DFT results

Within r2SCAN, O-doped SiGe (F-43m, 7.3×10²⁰ cm⁻³, 3.12% of Ge sites substituted) (ordered alloy, periodic array of neutral dopants, at the undoped r2SCAN lattice, site symmetry mm2, no spin-orbit coupling) (remark: not checked against measurements) is found to have a height of the L valley above the bottom of the conduction band in the pure host of 0.421 eV and a doping-induced shift of the L valley relative to the conduction band edge of 0.085 eV.
Within r2SCAN, O-doped GaP (F-43m, 7.7×10²⁰ cm⁻³, 3.12% of P sites substituted) (non-SOC calculation, ordered array of neutral impurities, host at its undoped r2SCAN lattice constants) (remark: not checked against measurements) is found to have a height of the L valley above the bottom of the conduction band in the pure host of 0.184 eV, a CBM-referenced Gamma-valley energy of the dopant-free host of 0.486 eV and a doping-induced change in the conduction valley offset E$_{Γ}$ − E$_{c}$ of -0.130 eV.